HSE06 at r2SCAN's lattice run on beta-CSi, oxygen-carbon pair (OC–CSi), 3C structure, +1 charge state, C3v site symmetry finished: mean separation of the defect's carbon atom from 3 neighbouring carbon atoms = 1.565 Å, average O–Si bond length over 3 bonds to the defect O = 1.837 Å